First-principles data

Formula  Space group  Case  Theory  Remark  Result
m-HfO₂  -  Y-for-Hf substitution (Y_Hf), under the most favorable growth conditions for the defect  r2SCAN with HSE06 band edges  -  formation energy at the VBM for charge state +1 1.62 eV; formation energy at the VBM for charge state 0 2.07 eV; formation energy at the VBM for charge state -1 2.82 eV
Y2ScInS6  R3  In on Y's site, site 3a at 0 0 0.5  HSE06 hybrid DFT  -  charge-state transition level (2+/0) referenced to the VBM 0.50 eV; charge-state transition level (2+/0) under the CBM 2.15 eV
ordered GeSe₀.₇₅S₀.₂₅  P-1  La-for-Ge substitution (La_Ge), Wyckoff 2i, x = 0.24, y = 0.87, z = 0.38, growth conditions giving the defect its lowest formation energy  r2SCAN+rVV10 with HSE06 band edges  further charges may be stable  ΔHf (EF = E_VBM + Eg/2) 1.25 eV
Ag3PS4  Pmn21  S vacancy, site 4b at 0.22 0.66 0.57  r2SCAN with HSE06 band edges  further charges may be stable  charge-state transition level (2+/1+) referenced to the VBM 0.39 eV; charge-state transition level (2+/1+) under the CBM 1.85 eV; charge-state transition level (1+/0) referenced to the VBM 0.42 eV; charge-state transition level (1+/0) under the CBM 1.82 eV
Mg2ZnS3  Cc  N on S's site, site 4a at 0.38 0.24 0.62  r2SCAN with HSE06 band edges  further charges may be stable  unpaired electron number in the q = +3 state 0.00; unpaired electron number in the q = +2 state 1; unpaired electron number in the q = 0 state 1; unpaired electron number in the q = -1 state 0.00
Li₆Ho(BO₃)₃  P2₁/c  F-for-O substitution (F_O), on the 4e position, fractional coordinates 0.41, 0.55, 0.32  r2SCAN with HSE06 band edges  -  FWHM at 300 K of the luminescence from hole capture by a centre of charge -1 1.02 eV
PdP₂O₆  Pmna  (001)-oriented surface, terminated by a half-occupied layer of O over 2 O and PdP₂  r2SCAN meta-GGA  -  out-of-plane displacement of outer oxygen atoms (positive away from the slab centre) 0.03 Å
Ga₀.₇₅In₀.₂₅Se  R3m  randomly mixed alloy  HSE06 hybrid DFT  -  band gap to the lowest conduction band at (0.5, 0, 0.5) on the Brillouin zone boundary 1.89 eV; band gap to the lowest conduction band at (0, 0.5, 1) on the Brillouin zone boundary 1.93 eV